Calculated properties

With r²SCAN, we obtain for a HfGa(112̄0) slab (P6̄m2) (9.4 Å film) a work function of 3.12 eV.
Calculations on the (110) surface of NiCuAl2 (P4/mmm) (8.2 Å film) with PBEsol yield a surface energy of 1.52 J/m².
With PBE, we obtain for a Cd₂PCl(112̄0) slab (P3m1) (8.6 Å film) a calculated smallest direct gap of 0.987 eV.
Calculations on a B2 AlPd(110) slab (Pm3̄m) (4.3 Å film) with PW91 yield a density of states within about 0.2 eV of the Fermi level of 0.434 states/eV per atom.
Calculations on a Cd₃Zn₂S₃Se₂(112̄0) slab (R3m) (6.1 Å film) with PBEsol yield a calculated smallest direct gap of 1.781 eV.
With PBE, we obtain for a Ta₂TiC₃(101̄0) slab (P3̄m1) (10.9 Å film) a density of states within about 0.2 eV of the Fermi level of 0.311 states/eV per atom.
Calculations on Sn3PtSe4S4 (C2/m) with PBE (remark: doubtful: it includes the strain energy of another functional's geometry) yield an energy of formation of -0.36 eV per atom.
With r²SCAN, we obtain for a WMoC(010) slab (Pna2₁) (12.2 Å film) (remark: doubtful: it includes the strain energy of another functional's geometry) a surface energy of 3.12 J/m².
Calculations on FePdSn4 (I422) with r²SCAN yield a calculated band gap of 0.00 eV.
Calculations on PbGeCSi (R3m) with PET-OMat-S (machine-learned potential) yield an energy of formation of 0.57 eV per atom.
With MACE-MPA-0 (machine-learned potential), we obtain for a neutral silicon-site vacancy in Si₃P₄ (I4̄3d) (28-atom cell, Si-rich) a defect formation energy of 0.15 eV.
With PBE+D3(BJ), we obtain for Bi substituting for Sn in HfSnS2Te2 (P3m1) (under -0.5% of biaxial strain in the (0001) plane, 1 in 4) a substitution energy of 0.39 eV.